Simulation summary

r2SCAN predicts that In impurity at the Sigma 11 (113) symmetric tilt boundary about [1-10] in fcc Cu (substitutional at a Cu site 2.2 Å from the GB plane, one solute per 0.85 nm²) (remark: this method missed its lab check) has a dopant or impurity segregation energy, bulk Cu substitutional site as zero (negative if trapped) of -0.10 eV.